Simulation summary

With SevenNet-0 (machine-learned potential), we obtain for intermetallic Co2Al5 in P6_3/mmc (+1.6% biaxial (11-20) strain at constant perpendicular cell length) a strain energy per atom of 4.859 meV atom⁻¹ and a mean in-plane stress (negative in compression) of 3.427 GPa.

Calculations on Sn2Ge2Si3 in R3m (under biaxial strain of +1.6% in the (0001) plane) with SCAN yield a strain energy per atom of 6.062 meV atom⁻¹ and a mean in-plane stress (negative in compression) of 2.432 GPa.

Calculations on hexagonal-diamond Ge (under biaxial strain of +3% in the (11-20) plane) with GFN1-xTB (tight binding) yield a strain energy per atom of 17.17 meV atom⁻¹ and a mean in-plane stress (negative in compression) of 3.638 GPa.

With rVV10, we obtain for α-CF4 (under biaxial strain of +1.5% in the (001) plane) a strain energy per atom of 0.287 meV atom⁻¹ and a mean in-plane stress (negative in compression) of 0.233 GPa.

With SevenNet-0+D3(BJ) (machine-learned potential), we obtain for GaIn2BNP3 in P1 (+2% biaxial (010) strain at constant perpendicular cell length) a strain energy per atom of 8.546 meV atom⁻¹ and a mean in-plane stress (negative in compression) of 3.777 GPa.

With PET-MAD-S 1.6 (machine-learned potential), we obtain for CdAg2SiS3Te in Cm (+2.4% biaxial (001) strain at constant perpendicular cell length) a strain energy per atom of 8.806 meV atom⁻¹ and a mean in-plane stress (negative in compression) of 2.337 GPa.

Calculations on Zr2Hf2S7Se in P3m1 (under uniaxial strain of +2% in the [0001] direction, other dimensions fixed) with MACE-MPA-0+D3(BJ) (machine-learned potential) yield a strain energy per atom of 1.133 meV atom⁻¹ and an applied uniaxial stress (σ > 0 for tension) of 0.751 GPa.

With SevenNet-l3i5+D3(BJ) (machine-learned potential), we obtain for Sb8S9 in R-3m (under uniaxial strain of -1.6% in the [1-100] direction) a strain energy per atom of 0.765 meV atom⁻¹ and an applied uniaxial stress (σ > 0 for tension) of -0.620 GPa.

With r²SCAN, we obtain for Cs3K2AgSb2 in R-3m (-1.2% biaxial strain in the (10-10) plane) a strain energy per atom of 1.525 meV atom⁻¹ and a mean in-plane stress (negative in compression) of -0.451 GPa.

Calculations on zinc rhodium silicide (ZnRhSi2) in P4/nmm (under uniaxial strain of +3% in the [010] direction) with PET-OMAD-S (machine-learned potential) yield a strain energy per atom of 0.387 meV atom⁻¹ and an applied uniaxial stress (σ > 0 for tension) of 0.435 GPa.

Calculations on iron germanide (Fe9Ge) in C2/m (under uniaxial strain of +2.4% in the [001] direction, other dimensions fixed) with MACE-MPA-0 (machine-learned potential) yield a strain energy per atom of 7.537 meV atom⁻¹ and an applied uniaxial stress (σ > 0 for tension) of 8.136 GPa.

Calculations on AuNaCaGeS4 in C2 (-4.5% biaxial (010) strain at constant perpendicular cell length) with MACE-MPA-0 (machine-learned potential) yield a strain energy per atom of 28.61 meV atom⁻¹ and a mean in-plane stress (negative in compression) of -4.780 GPa.

With r²SCAN, we obtain for AgLaSbF in P4/nmm (under uniaxial strain of -3% in the [001] direction, other dimensions fixed) a strain energy per atom of 5.782 meV atom⁻¹ and an applied uniaxial stress (σ > 0 for tension) of -2.736 GPa.

Calculations on intermetallic Rb2KAu3Bi2 in R-3m ([0001]–[11-20] shear strain: +1.5%) with PBEsol yield a strain energy per atom of 0.179 meV atom⁻¹ and a shear stress τ of 0.117 GPa.

With SevenNet-0 (machine-learned potential), we obtain for intermetallic PtAlIn in P4/nmm (under uniaxial strain of +2.25% in the [100] direction, other dimensions fixed) a strain energy per atom of 4.370 meV atom⁻¹ and an applied uniaxial stress (σ > 0 for tension) of 3.013 GPa.

With r²SCAN+D3(BJ), we obtain for CdI2-type SiS2 ([0001]–[1-100] shear strain: +2.25%) a strain energy per atom of 0.275 meV atom⁻¹ and a shear stress τ of 0.207 GPa.

With PET-OMat-S (machine-learned potential), we obtain for hafnium titanium vanadium oxide (Hf2TiVO8) in Pmm2 (under uniaxial strain of +0.8% in the [010] direction) a strain energy per atom of 0.645 meV atom⁻¹ and an applied uniaxial stress (σ > 0 for tension) of 2.008 GPa.

Calculations on Y4HfRh5 in P4/mmm (+1.5% uniaxial strain along [001], other dimensions held) with PET-OMat-S (machine-learned potential) yield a strain energy per atom of 2.070 meV atom⁻¹ and an applied uniaxial stress (σ > 0 for tension) of 2.208 GPa.

Calculations on zirconium tin sulfide (ZrSnS4) in P-4m2 (under uniaxial strain of -3% in the [001] direction, other dimensions fixed) with PET-MAD-S 1.6+D3(BJ) (machine-learned potential) yield a strain energy per atom of 4.745 meV atom⁻¹ and an applied uniaxial stress (σ > 0 for tension) of -2.221 GPa.

With r²SCAN, we obtain for Sn3SeTe2 in I4/mmm (under uniaxial strain of +1% in the [001] direction) a strain energy per atom of 1.109 meV atom⁻¹ and an applied uniaxial stress (σ > 0 for tension) of 1.170 GPa.

With MACE-MPA-0 (machine-learned potential), we obtain for Heusler TiCo2Sn in Fm-3m (+3% biaxial strain in the (110) plane) a strain energy per atom of 19.30 meV atom⁻¹ and a mean in-plane stress (negative in compression) of 6.958 GPa.

With GFN1-xTB (tight binding), we obtain for ordered In0.8Ga0.2N in I-4 (under biaxial strain of -1.2% in the (001) plane) a strain energy per atom of 1.556 meV atom⁻¹ and a mean in-plane stress (negative in compression) of -1.308 GPa.

With PBEsol, we obtain for hafnium cobalt germanide (HfCoGe) in Pnma (under biaxial strain of -2.4% in the (001) plane) a strain energy per atom of 14.75 meV atom⁻¹ and a mean in-plane stress (negative in compression) of -6.765 GPa.

Calculations on C6Br4O6Ru2 in C2/m ([100]–[010] shear strain: +2.4%) with rVV10 yield a strain energy per atom of 0.194 meV atom⁻¹ and a shear stress τ of 0.135 GPa.

Calculations on magnesium mercury zinc selenide (Mg3HgZn4Se8) in P3m1 (under biaxial strain of -2% in the (0001) plane) with PET-MAD-S 1.6 (machine-learned potential) yield a strain energy per atom of 6.314 meV atom⁻¹ and a mean in-plane stress (negative in compression) of -2.075 GPa.

With r²SCAN+D3(BJ), we obtain for Bi4Te4SeS in P2/m (under uniaxial strain of -1.5% in the [010] direction) a strain energy per atom of 1.432 meV atom⁻¹ and an applied uniaxial stress (σ > 0 for tension) of -0.926 GPa.

Calculations on hafnium zirconium titanium oxide (Hf2ZrTiO8) in C2/m (+1.5% biaxial (001) strain at constant perpendicular cell length) with MACE-MPA-0 (machine-learned potential) yield a strain energy per atom of 8.056 meV atom⁻¹ and a mean in-plane stress (negative in compression) of 6.787 GPa.

Calculations on GeSi2O6 in C222 (+1.6% biaxial strain in the (001) plane) with PET-OMAD-S (machine-learned potential) yield a strain energy per atom of 2.650 meV atom⁻¹ and a mean in-plane stress (negative in compression) of 1.804 GPa.

Calculations on LaSeF in P6_3/mmc (under biaxial strain of -1% in the (0001) plane) with PBEsol yield a strain energy per atom of 3.036 meV atom⁻¹ and a mean in-plane stress (negative in compression) of -2.271 GPa.

With r²SCAN, we obtain for KLiCrO4 in I-4 (+2% biaxial strain in the (001) plane) a strain energy per atom of 1.051 meV atom⁻¹ and a mean in-plane stress (negative in compression) of 0.642 GPa.

Calculations on Li2SiO3 in Cmc21 (+2.4% uniaxial strain along [010]) with LDA yield a strain energy per atom of 1.900 meV atom⁻¹ and an applied uniaxial stress (σ > 0 for tension) of 2.680 GPa.

Calculations on wurtzite InAs ([0001]–[1-100] shear strain: +6.75%) with PBEsol yield a strain energy per atom of 8.318 meV atom⁻¹ and a shear stress τ of 1.407 GPa.